DFT results

kinetic Monte Carlo on r2SCAN (VASP) gives oxygen on Ru(0001), after 3 L of O2 at 350 K an oxygen coverage of 0.087 ML. r2SCAN meta-GGA gives a Σ3(111) grain boundary in Mo with a vacancy at the compressed site (2-fold supercell) a per-defect segregation energy of -1.76 eV, a grain boundary energy of 2.65 J m⁻², an excess volume ΔV/A of 0.300 Å and a resistance-area product of 0.8276 fΩ m². r2SCAN meta-GGA gives a Σ5(310) grain boundary in Co, second form, with H in hole 1 and B in hole 3 a per-defect segregation energy of -0.949 eV, an excess volume ΔV/A of 0.417 Å and a resistance-area product of 0.9265 fΩ m². PET-MAD (a learned potential) predicts that a coincidence site lattice grain boundary in cobalt (Σ = 17, (530) boundary plane) has a grain boundary energy of 1.40 J m⁻² and an excess volume ΔV/A of 0.218 Å.